DFT results

Within DFT (r2SCAN), GeVO4 [I41md] is found to have a crystallographic density D_x of 5.44 g cm⁻³, an energy relative to competing phases of 10 meV/atom and an atomization energy per atom of 5.54 eV atom⁻¹.
Within DFT (r2SCAN), ScNb2C3 [P-3m1] is found to have a bandwidth of hyperbolic dispersion of 0.00 eV, a C*_ab of 4, a L* colour parameter of 68, an a* of 0.00, a CIE 1976 colour parameter b* of -4 and a lowest plasma energy E_p over electric-field directions of 4.50 eV.
Within r2SCAN, for the best-conducting or the mean polarisation, InZr2Te4 [P2/m] is found to have a lowest plasmon energy for the most conductive or the average polarisation of 0.71 eV.
Ra2CrNbO6 [P63/mmc] was studied in r2SCAN+U, where its MFP above which phonons contribute half of κ_L at 300 K from the Boltzmann transport equation with r²SCAN+U equals 69.6 nm and its relative weight of four-phonon processes in the scattering of heat-conducting phonons at 300 K (r2SCAN+U Boltzmann transport) equals 4.5 %.
rock salt erbium arsenide was studied in DFT (r2SCAN), where its B_0 equals 86 GPa.
Dy2Cr2C3 [C2/m] was studied in DFT (r2SCAN), where its principal plasma energy ratio ħω_p,mid/ħω_p,max equals 0.57, its fraction of incident solar radiation absorbed by a flat surface equals 53 %, its luminous transmittance in daylight (200 nm film) equals 0.00 %, its plasmonic figure of merit −ε′/ε″ at 555 nm equals 0.00, its optical reflectance for 555 nm light equals 40 % and its ΔR between polarizations at 555 nm equals 8 points.
CuZn2AlTe4 [I-42m] was studied in r2SCAN+rVV10, where its volume equals 28 Å3/atom.
RbCeCuSe3 [Cmcm] was studied in hybrid DFT (HSE06), where its theoretical VBM–CBM gap equals 1.6 eV.